Calculated properties

* Ba4Bi2O (barium bismuth oxide) [I-42d]: r²SCAN+rVV10 net spin moment 0.0 μB/atom
* α-Rh2O3: DFT-r2SCAN E_form -0.9 eV/atom [expt.: Rh2O3 (phase not stated): formation enthalpy = -383 kJ/mol (298 K)]
* Cs2HBr [Pmma]: r²SCAN+rVV10 computed VBM–CBM gap 3.6 eV
* Na2LaSiO4F [I4/mcm]: DFT-r2SCAN volume per atom 12 Å^3/atom